{"formula": "clean (111) facet of Cu", "case": "reaction [C6H5S]* + Ru(EtCp)2 → EtCp* + [C6H5S]Ru(EtCp) (Ru(EtCp)2 = bis(ethylcyclopentadienyl)ruthenium) at a full inhibitor layer of benzenethiol (bound by PhSH → C6H5S* + ½ H2; 5.4 per nm²), less one molecule per cell,, 1.48 nm² cell, gas at 10 Pa", "xc": "transition-state theory on r2SCAN+rVV10", "remark": "not checked against measurements; a higher saddle may lie on the way; an inhibitor lifts off the surface, over an unknown barrier; from a constrained structure, not a true saddle; with estimated vibrations", "log10 of the attempt frequency for reaction from the adsorbed state in s⁻¹ at 250 °C": 13.9, "base-10 logarithm of the unimolecular rate constant from the adsorbed state in s⁻¹ at 250 °C": -16.2}
{"formula": "Cl substituting for Co at the coincidence interface of Si-terminated CoSi2(111) with Ta-terminated WC-type TaN(0001)", "case": "substituting for Co 0.5 Å from the interface plane, one solute atom per 0.86 nm², matched at 7:12 surface cells, rotated by 10.9°, TaN strained by -2.2% and -2.2%", "xc": "r2SCAN", "remark": "not checked against measurements; an idealized interface, with no sites tried inside the TaN", "ΔE_seg from a substitutional site in bulk CoSi2 (negative = attractive) [eV]": 0.49}
{"formula": "clean Si0.75Ge0.25(001)-2×1", "case": "band of the Si-Si stretch of SiH bonded to two Cl and Si (mixed with the motion of the slab's own bonds; symmetric Si-Cl stretch of Cl bonded to Si; one mode per cell) at the reacting site after the step SiH2Cl2(g) → SiHCl2* + H* (at the two atoms of one dimer (bare Si and bare Si)), 2.4 nm² cell", "xc": "PBEsol", "remark": "the product may have lower forms", "d_avg of the bonds involved in the stretching mode [Å]": 2.328}
{"formula": "the reaction HCOOH* → HCO* + OH* on Mo(110) precovered with 5.3 Br per nm²", "case": "1.12 nm² cell", "xc": "harmonic transition-state theory on rev-vdW-DF2", "remark": "this method missed its lab check on clean surfaces' barriers; the layer rearranges into a higher form than its reference, and a lower one may exist; any barrier to entering the layer is left out", "log10 of the reactive sticking probability at 300 °C, assuming no blocking by the layer": 0.0}
{"formula": "orthorhombic Hf0.5Zr0.5O2 thin film between (111)-oriented TiN electrodes", "case": "Hf atom (bonded to 5 O at 2.07 to 2.56 Å and 1 N at 2.14 Å; bonded to the added N; 2.7 Å into the orthorhombic Hf0.5Zr0.5O2 from the electrode's outer plane that the polarization points away from) at N on O's site (1.4 Å outside the electrode's outer plane that the polarization points away from) in a stack", "xc": "PBEsol ΔSCF on r2SCAN geometries", "remark": "atoms' shifts narrowly missed their lab check; one small model of the interface; the stack's own moments are left out; a final state screened by an electron from the metal, up to 1 eV under the poorly screened one; the oxide's binding energies are probably too high", "ΔE_B(Hf 4f) relative to HfF4 vapor (solid referred to the Fermi level, vapor to the vacuum level) [eV]": -8.96}
{"formula": "amorphous Si3N4 with 4.3 NH2 and 4.3 NH per nm²", "case": "RuO4 adsorbed on a full inhibitor layer of octylphosphonic acid (bound by OctPO3H2 + NH2* → PC8H18O3* + NH3; 4.3 per nm²), less one molecule per cell,, 1.16 nm² cell, gas at 10 Pa", "xc": "transition-state theory on optB88-vdW//r2SCAN+rVV10", "remark": "not checked against measurements; one patch of a glass that a learned potential made; the reference layer relaxed to a lower form; the slab has a lower form; with estimated vibrations", "log10 of the equilibrium fractional coverage by the intact molecule at 250 °C, ignoring reactions": -7.8}
{"formula": "yttrium nickel germanide (YNiGe)", "sg": "Pnma", "case": "r2SCAN structure, axes b < a < c", "xc": "LAK + Boltzmann transport with a constant mean free path", "remark": "the same calculation in r2SCAN missed its lab check", "apparent Hall density at T = 295 K based on the magnitude of the average R_H [×10²² cm⁻³]": 2.49, "Hall mobility at 295 K divided by the mean free path in nm [cm²/Vs]": 1.55}
{"formula": "aqueous-phase deprotonation reaction [Ni(NH3)2(H2O)4]²⁺ → [Ni(NH3)2(OH)(H2O)3]⁺ + H⁺", "xc": "LC-ωPBE-D3(BJ)/SMD//B3LYP-D4 with no outer waters and a literature proton hydration energy", "remark": "the same calculation in ωB97M-V/SMD missed its lab check; the method's mean absolute error on like measurements is 4.1 log units", "−log K_a at 25 °C": 14.5}
{"formula": "silicon nitride wet-etch step in which H2O cleaves the Si-N bond of the model cluster Si(NH2)3-NHSiH3 in aqueous solution", "case": "3 further explicit waters, in pure water, associative path", "xc": "LC-ωPBE-D3(BJ)/SMD//B3LYP-D4", "remark": "this method missed its lab check; in ωB97M-V/SMD it lies below a neighboring minimum, so is no barrier from that side", "TS3 free energy referenced to the free reactants (H transfer, 25 °C) [kJ/mol]": 23.9}
{"formula": "initially unpassivated, dimerized silicon (100) in the buckled p(2×2) structure, after taking up 1.7 HBr per nm² by adsorption", "case": "1.18 nm² cell", "xc": "r2SCAN+rVV10", "mean Bader charge before modification of surface Si bonded to 1 Br of the added atoms [e]": 0.32, "avg. Bader partial charge, surface Si carrying 1 added Br, after modification [e]": 0.53, "starting mean length of the surviving Si–Si back bonds at surface Si to which 1 added Br will be bonded [Å]": 2.369, "mean d(Si–Si) of intact back bonds, post-modification, surface Si with 1 added Br [Å]": 2.373}
{"formula": "4H-SiC", "sg": "P63mc", "case": "interstitial H next to interstitial O, 4H polytype, charge +1, Cs symmetry, atom: the defect's H, with 1 C as neighbours", "xc": "r2SCAN", "maximum eigenvalue of the atom's 3×3 on-site Hessian block (all other atoms frozen) [eV/Å²]": 32.0, "middle eigenvalue of the on-site force-constant matrix with all other atoms held fixed [eV/Å²]": 8.18, "on-site IFC (softest axis, other atoms fixed) [eV/Å²]": 3.98, "harmonic ZPE(H) − ZPE(D) [meV]": 97}
{"formula": "one Na atom on a free-standing trigonal-prismatic (1H) WSe2 monolayer missing one Se atom from its upper face", "xc": "RPBE on r2SCAN+rVV10 geometries", "remark": "the same calculation in r2SCAN+rVV10 missed its lab check", "E_b at the lowest-energy site, relative to the free atom (positive = bound) [eV]": 1.46, "transition-state energy for penetration relative to the free atom [eV]": 4.86, "energy of the lowest-energy site referenced to the adatom on the pristine sheet [eV]": -1.29, "energy at the top of the pass-through path measured from the adatom state on the pristine monolayer [eV]": 5.03}
{"formula": "Ru", "sg": "P63/mmc", "case": "In replacing Ru at the peak of the γ-surface path for a 1/3[-12-10] displacement on (10-10)", "xc": "r2SCAN", "net atomic charge of In from Bader analysis, site nearest the fault plane [e]": 0.58, "d_NN(In), site closest to fault plane [Å]": 2.6, "indium Bader net charge away from the fault (bulk-like site) [e]": 0.58, "nearest-neighbor distance of In far from the fault [Å]": 2.717, "relaxation volume far from the fault [Å^3]": 5.9}
{"formula": "amorphous In-Ga-Zn oxide (In:Ga:Zn = 3:1:2)", "case": "Zn atom (neighbours O at 1.98, 2.00, 2.01 and 2.06 Å; H at 1.84 Å; nearest metal In at 2.91 Å; 1.84 Å from the defect) at interstitial H (charge 0; as H on metal; nearest metals Zn at 1.8 Å, In at 2.3 Å, In at 2.8 Å, Zn at 3.0 Å and Ga at 3.1 Å)", "xc": "HSE06 on r2SCAN geometries", "remark": "a learned potential made the glass; the structure isn't a minimum in HSE06; this form is never the stable one in HSE06", "N_s↑ − N_s↓ in the atom's PAW sphere [electrons]": -0.009, "p-projected spin density integrated over the atomic PAW sphere [electrons]": -0.003, "spin-up minus spin-down d occupation in the atom's PAW sphere [electrons]": 0.042}
{"formula": "Pt/a-HfO2/Pt junction with (111)-oriented electrodes", "case": "mean line of the regular Hf atoms 3 to 5.5 Å from the metal in the amorphous HfO2 in a stack", "xc": "PBEsol on r2SCAN geometries", "remark": "one small model of the interface; the stack has a lower, rebuilt form; the frozen core made Hf's shifts 21% too large in test molecules", "RMS deviation of per-atom initial-state Hf 4f shifts from their mean [eV]": 0.17}
{"formula": "gaseous Ru(CO)3(NMe3)", "case": "name: tricarbonyl(trimethylamine)ruthenium", "xc": "ωB97M-V//ωB97X-D3(BJ)", "carbon 2p content of the orbital containing the added electron in the relaxed negative ion [%]": 32, "ruthenium 4d content of the orbital containing the added electron in the relaxed negative ion [%]": 29, "oxygen 2p content of the orbital containing the added electron in the relaxed negative ion [%]": 13, "carbon 2s content of the orbital containing the added electron in the relaxed negative ion [%]": 10, "proportion of the added electron's orbital lying outside the occupied shells of the free atoms at the optimized anion geometry [%]": 11, "root-mean-square (RMS) radius of the orbital occupied by the extra electron in the geometry-optimized anion [Å]": 2.1}
{"formula": "the aqueous cleavage of the Al-Sb bond of Al(OH)2(H2O)-SbH2 (a cluster model of AlSb) by HBr", "case": "3 further explicit waters, etchant at 1 mol/L, its parts already together, a path on which the metal first binds the new group", "xc": "ωB97M-V/C-PCM//B3LYP-D4", "remark": "this method missed its lab check; the change with temperature is unreliable; the metal has fewer neighbors than in many solids, so may react far more easily than its film; the metal may hold too few waters; ωB97M-V's barriers on metals are below measured ones", "log10 of the Eyring rate constant per bond (s⁻¹) at 80 °C and 1 M preassociated etchant": 6.9}
{"formula": "anatase TiO2", "sg": "I41/amd", "case": "Y on Ti's site, charge +1, spin 1, about D2d symmetry", "xc": "PBEsol on HSE06 geometries", "remark": "a lower, rearranged state exists", "total oxygen spin population [electrons]": 2.10, "total titanium spin population [electrons]": -0.09, "total yttrium spin population [electrons]": 0.00}
{"formula": "bare monoclinic ZrO2(-111)", "case": "surface Zr atom (bonded to 6 O, and to Cl of the adsorbate; 1.3 Å below the adsorbate-free surface's top heavy atom) beside the adsorbed product of the step MoO2Cl2 → MoO2Cl* + Cl*, coverage 0.75 per nm²", "xc": "HSE06 ΔSCF on r2SCAN+rVV10 geometries", "remark": "its lab check passed, but had no case like this; its calibration, in a metal, may not carry over; the product may have lower forms; less sure for a transition metal in a compound", "Zr 3d5/2 BE (vs. E_vac of the adsorbate-free surface, one-point calibration to experiment) [eV]": 186.81}
{"formula": "Ge diffusion along the Σ7 (321)[-111] symmetric tilt grain boundary in fcc Au", "xc": "PBEsol", "remark": "the same calculation in r2SCAN missed its lab check", "Ge_Au–V_Au pair migration barrier along [-111] [eV]": 0.58, "Ge_Au–V_Au pair migration barrier along [1-45] [eV]": 0.58}
{"formula": "amorphous mixed oxide of indium, gallium and zinc in the atomic proportions 2:1:1", "case": "H atom (neighbours Ga at 1.76 Å (which has 4 O), In at 2.08 Å (5 O); nearest O at 2.53 and 2.58 Å) at interstitial H (charge -1; as H on metal; nearest metals Ga at 1.8 Å, In at 2.1 Å, Zn at 2.6 Å, Zn at 2.7 Å and In at 3.0 Å)", "xc": "LAK on r2SCAN geometries", "remark": "such values missed their lab check, which had only other elements; a learned potential made the glass; usually not the lowest form at this charge", "quadrupolar coupling C_Q(²H) [MHz]": 0.051, "EFG tensor asymmetry": 0.16}
{"formula": "GaF3(01-12) at its fivefold site", "case": "ligand transfer F* + SiHCl(CH3)2 → Cl* + SiHF(CH3)2, which hands Cl to a top Ga atom (originally bonded to 5 F), 2.01 nm² cell", "xc": "rev-vdW-DF2//r2SCAN+rVV10", "remark": "not checked against measurements", "energy of adsorption before the reaction step (negative if bound) [eV]": -0.97, "E(adsorbed products) − E(separated reactants) [eV]": -1.13}
{"formula": "L12 PdCu3", "sg": "Pm-3m", "case": "(110) top surface, current in that plane and perpendicular to [001], single crystal with fully diffuse surfaces", "xc": "r2SCAN + a Boltzmann size-effect model", "remark": "not checked against measurements; its bulk resistivity comes from a calculation that missed its lab check", "square-wire resistivity at 295 K and 5 nm linewidth [μΩ cm]": 17.8, "square-wire resistivity at 295 K and 10 nm linewidth [μΩ cm]": 10.5, "square-wire resistivity at 295 K and 20 nm linewidth [μΩ cm]": 6.68}
{"formula": "CO adsorbed on the Al-terminated (110) surface of γ-TiAl", "xc": "RPBE//rev-vdW-DF2", "remark": "the same calculation in rev-vdW-DF2 missed its lab check", "adsorption energy, with more negative values meaning stronger binding [eV]": -0.90, "ΔE_f (vs. CH4(g), H2O(g), H2(g)) [eV]": 1.82}